{"compound": "cubic Y2O3", "space_group": "Ia-3", "system": "Zr on Y's site next to interstitial H, charge -1, spin 1/2, on the Y site with 6 O at a mean 2.28 Å, about C1 symmetry, nucleus: O with 1 Zr at 2.17 Å and 3 Y at 2.25 to 2.32 Å, 2.17 Å from the atom with the most spin", "method": "r2SCAN on HSE06 geometries", "remark": "in a test radical the isotropic part was over 25% off the all-electron value", "isotropic hyperfine interaction with the oxygen-17 nucleus [MHz]": -10.0, "anisotropic ¹⁷O hyperfine coupling constant b (A∥ = a + 2b) [MHz]": -3.52}
{"compound": "HZO (HfZrO4)", "space_group": "Pc, monoclinic", "system": "Cr incorporated on the Hf sublattice, polar orthorhombic phase, Hf and Zr in alternate (001) planes, charge 0, spin 1, about C1 symmetry, nucleus: O with 1 Cr at 1.87 Å and 2 Zr at 2.08 to 2.21 Å, 1.87 Å from the atom with the most spin", "method": "PBEsol on HSE06 geometries", "isotropic hyperfine interaction with the oxygen-17 nucleus [MHz]": 2.45, "anisotropic ¹⁷O hyperfine coupling constant b (A∥ = a + 2b) [MHz]": -4.00, "¹⁷O CQ [MHz]": -3.72, "∫(ρ↑ − ρ↓) dV over the atom's Voronoi cell [electrons]": 0.010}
{"compound": "HfSiO4", "space_group": "I41/amd", "system": "Al on Si's site next to interstitial H, charge +1, spin 1/2, about C1 symmetry, nucleus: O with 1 Si at 1.64 Å and 2 Hf at 2.17 to 2.31 Å, 2.77 Å from the atom with the most spin", "method": "DD-PBE0 on HSE06 geometries", "isotropic hyperfine interaction with the oxygen-17 nucleus [MHz]": -4.31, "anisotropic ¹⁷O hyperfine coupling constant b (A∥ = a + 2b) [MHz]": -4.11, "¹⁷O CQ [MHz]": -2.39, "∫(ρ↑ − ρ↓) dV over the atom's Voronoi cell [electrons]": 0.021}
{"compound": "alpha-quartz silicon dioxide", "space_group": "P3221, trigonal", "system": "Zr incorporated on the Si sublattice paired with Zr incorporated on the Si sublattice, charge -1, spin 1/2, about C1 symmetry, nucleus: O with 2 Zr at 1.93 to 1.98 Å, 1.98 Å from the atom with the most spin", "method": "DD-PBE0 on HSE06 geometries", "remark": "a lower, rearranged state exists", "isotropic hyperfine interaction with the oxygen-17 nucleus [MHz]": -0.89, "anisotropic ¹⁷O hyperfine coupling constant b (A∥ = a + 2b) [MHz]": -10.4, "∫(ρ↑ − ρ↓) dV over the atom's Voronoi cell [electrons]": 0.080}
{"compound": "bixbyite indium(III) oxide", "space_group": "Ia-3, cubic", "system": "Sn incorporated on the In sublattice paired with N incorporated on the O sublattice, charge +1, spin 1/2, on the In site with 6 O at a mean 2.18 Å, about C1 symmetry, nucleus: O with 4 In at 2.16 to 2.23 Å, 2.81 Å from the atom with the most spin", "method": "PBEsol on HSE06 geometries", "isotropic hyperfine interaction with the oxygen-17 nucleus [MHz]": -8.18, "anisotropic ¹⁷O hyperfine coupling constant b (A∥ = a + 2b) [MHz]": -12.3, "¹⁷O CQ [MHz]": 0.64, "∫(ρ↑ − ρ↓) dV over the atom's Voronoi cell [electrons]": 0.075}
{"compound": "monoclinic zirconium dioxide", "system": "N incorporated on the O sublattice paired with N incorporated on the O sublattice, charge +3, spin 1/2, on the O site with 3 Zr at a mean 2.09 Å and the O site with 3 Zr at a mean 2.09 Å, about C1 symmetry, nucleus: O with 4 Zr at 2.10 to 2.39 Å, 2.72 Å from the atom with the most spin", "method": "DD-PBE0 on HSE06 geometries", "isotropic hyperfine interaction with the oxygen-17 nucleus [MHz]": -3.52, "anisotropic ¹⁷O hyperfine coupling constant b (A∥ = a + 2b) [MHz]": -1.45, "¹⁷O CQ [MHz]": 0.65, "∫(ρ↑ − ρ↓) dV over the atom's Voronoi cell [electrons]": 0.009}
{"compound": "monoclinic hafnia", "space_group": "P21/c, monoclinic", "system": "Nb incorporated on the Hf sublattice paired with Ba incorporated on the Hf sublattice, charge 0, spin 1/2, about C1 symmetry, nucleus: O with 2 Hf at 2.00 to 2.06 Å, 1 O at 2.04 Å and 1 Ba at 2.45 Å, 2.04 Å from the atom with the most spin", "method": "DFT-HSE06", "remark": "this charge is never the stable one", "isotropic hyperfine interaction with the oxygen-17 nucleus [MHz]": -66.4, "anisotropic ¹⁷O hyperfine coupling constant b (A∥ = a + 2b) [MHz]": -72.1, "¹⁷O CQ [MHz]": -6.22, "asymmetry of the EFG tensor": 0.37, "∫(ρ↑ − ρ↓) dV over the atom's Voronoi cell [electrons]": 0.425, "s-orbital spin population in the atom's PAW sphere [electrons]": 0.011}
{"compound": "corundum (aluminum oxide)", "system": "Zn incorporated on the Al sublattice paired with Ca incorporated on the Al sublattice, charge -1, spin 1/2, about C1 symmetry, nucleus: O with 4 Al at 1.85 to 1.98 Å, 2.58 Å from the atom with the most spin", "method": "DD-PBE0 on HSE06 geometries", "isotropic hyperfine interaction with the oxygen-17 nucleus [MHz]": -4.17, "anisotropic ¹⁷O hyperfine coupling constant b (A∥ = a + 2b) [MHz]": -4.30, "¹⁷O CQ [MHz]": 2.29, "∫(ρ↑ − ρ↓) dV over the atom's Voronoi cell [electrons]": 0.022}
{"compound": "rutile stannic oxide", "system": "In incorporated on the Sn sublattice paired with In incorporated on the Sn sublattice, charge 0, spin 1, about Cs symmetry, nucleus: O with 1 Sn at 2.13 Å and 2 In at 2.23 to 2.25 Å, with the most spin", "method": "DFT-HSE06", "isotropic hyperfine interaction with the oxygen-17 nucleus [MHz]": -24.7, "anisotropic ¹⁷O hyperfine coupling constant b (A∥ = a + 2b) [MHz]": -66.6, "¹⁷O CQ [MHz]": -14.1, "asymmetry of the EFG tensor": 0.18, "∫(ρ↑ − ρ↓) dV over the atom's Voronoi cell [electrons]": 0.917, "s-orbital spin population in the atom's PAW sphere [electrons]": 0.013}
{"compound": "rutile germania", "space_group": "P42/mnm, tetragonal", "system": "Ge vacancy defect paired with Si incorporated on the Ge sublattice, charge -3, spin 1/2, about C1 symmetry, nucleus: O with 1 Si at 1.80 Å and 1 Ge at 1.93 Å, with the most spin", "method": "DD-PBE0 on HSE06 geometries", "isotropic hyperfine interaction with the oxygen-17 nucleus [MHz]": -57.9, "anisotropic ¹⁷O hyperfine coupling constant b (A∥ = a + 2b) [MHz]": -130, "∫(ρ↑ − ρ↓) dV over the atom's Voronoi cell [electrons]": 0.848}
{"compound": "hexagonal La2O3", "space_group": "P-3m1", "system": "Si on La's site next to a vacancy of O, charge 0, spin 1/2, on the O site with 4 La at a mean 2.39 Å, about Cs symmetry, nucleus: O with 4 La at 2.36 to 2.41 Å, 4.66 Å from the atom with the most spin", "method": "PBEsol on HSE06 geometries", "remark": "this charge is never the stable one", "isotropic hyperfine interaction with the oxygen-17 nucleus [MHz]": -0.79, "anisotropic ¹⁷O hyperfine coupling constant b (A∥ = a + 2b) [MHz]": -1.68, "∫(ρ↑ − ρ↓) dV over the atom's Voronoi cell [electrons]": 0.029}
{"compound": "β-gallium(III) oxide", "space_group": "C2/m, monoclinic", "system": "O vacancy defect paired with Zn incorporated on the Ga sublattice, charge 0, spin 1/2, on the O site with 3 Ga at a mean 1.91 Å and the Ga site with 6 O at a mean 2.00 Å, about C1 symmetry, nucleus: O with 3 Ga at 1.85 to 1.91 Å, 3.47 Å from the atom with the most spin", "method": "r2SCAN on HSE06 geometries", "remark": "this charge is never the stable one; in a test radical the isotropic part was over 25% off the all-electron value", "isotropic hyperfine interaction with the oxygen-17 nucleus [MHz]": -17.0, "anisotropic ¹⁷O hyperfine coupling constant b (A∥ = a + 2b) [MHz]": -2.11}
{"compound": "magnesia (MgO)", "space_group": "Fm-3m, cubic", "system": "F incorporated on the O sublattice paired with B incorporated on the Mg sublattice, charge +1, spin 1/2, about Cs symmetry, nucleus: O with 6 Mg at 2.10 to 2.12 Å, 3.0 Å from the atom with the most spin", "method": "r2SCAN on HSE06 geometries", "remark": "in a test radical the isotropic part was over 25% off the all-electron value", "isotropic hyperfine interaction with the oxygen-17 nucleus [MHz]": -8.29, "anisotropic ¹⁷O hyperfine coupling constant b (A∥ = a + 2b) [MHz]": -0.38}
{"compound": "wurtzite ZnO", "space_group": "P63mc", "system": "S on O's site next to a vacancy of O, charge +1, spin 1/2, about Cs symmetry, nucleus: O with 4 Zn at 1.93 to 2.00 Å, 3.71 Å from the atom with the most spin, mean of 2 alike", "method": "PBEsol on HSE06 geometries", "remark": "this charge is never the stable one", "isotropic hyperfine interaction with the oxygen-17 nucleus [MHz]": -11.0, "anisotropic ¹⁷O hyperfine coupling constant b (A∥ = a + 2b) [MHz]": -3.21, "¹⁷O CQ [MHz]": -0.87, "∫(ρ↑ − ρ↓) dV over the atom's Voronoi cell [electrons]": 0.022}
{"compound": "anatase TiO2", "space_group": "I41/amd", "system": "Co on Ti's site, charge -2, spin 3/2, about C2 symmetry, nucleus: O with 2 Ti at 1.83 to 1.91 Å and 1 Co at 2.03 Å, 2.03 Å from the atom with the most spin, mean of 2 alike", "method": "r2SCAN on HSE06 geometries", "remark": "in a test radical the isotropic part was over 25% off the all-electron value", "isotropic hyperfine interaction with the oxygen-17 nucleus [MHz]": -16.7, "anisotropic ¹⁷O hyperfine coupling constant b (A∥ = a + 2b) [MHz]": -2.00}
{"compound": "tetragonal STO", "system": "Ru incorporated on the Ti sublattice, charge +1, spin 3/2, about C1 symmetry, nucleus: O with 1 Ru at 1.94 Å, 1 Ti at 2.01 Å and 2 Sr at 2.67 to 2.74 Å, 1.94 Å from the atom with the most spin", "method": "r2SCAN on HSE06 geometries", "remark": "some of the distortion may be the host's own; in a test radical the isotropic part was over 25% off the all-electron value", "isotropic hyperfine interaction with the oxygen-17 nucleus [MHz]": -5.00, "anisotropic ¹⁷O hyperfine coupling constant b (A∥ = a + 2b) [MHz]": 3.63}